At the r2SCAN+rVV10 level, manganese-doped Hf<sub>0.5</sub>Zr<sub>0.5</sub>O<sub>2</sub> in the polar Pca2_1 phase, Mn on 3.12% of cation sites with compensating V_O on 1.56% of O sites (fully relaxed, single Zr<sub>16</sub>Hf<sub>15</sub>MnO<sub>63</sub> SQS) shows an effective coordination number (ECN) of Mn of 5.5, a mean bond length of manganese atoms of 2.161 Å, an effective coordination number (ECN) of Hf of 6.7, a mean bond length of hafnium atoms of 2.128 Å, an effective coordination number (ECN) of Zr of 6.7 and a mean bond length of zirconium atoms of 2.143 Å.